Calculated properties

compound  symmetry  case  method  result
RhIr5Ta2  Amm2  -  PBEsol  volume 14.6 Å³/atom
SrLa3Mg4  Cmmm  -  r²SCAN+SOC  density of states within about 0.4 eV of the Fermi level 0.998 states/eV per atom
BaAl2V2O8  P-3  on the lattice of BaAl2Zr2O8  r2SCAN  largest spin moment on one atom 0.996 μB
CoCu2I4  Fmm2  +1.5% biaxial strain in the (001) plane  r2SCAN  calculated band gap 0.91 eV